KBiPb (Imma, No. 74); vdW-DF-cx (remark: doubtful: the cell and its end members may not have kept one structure); alloy formation enthalpy from the Fd-3m parent compounds KBi2 and KPb2: -6.893 meV atom⁻¹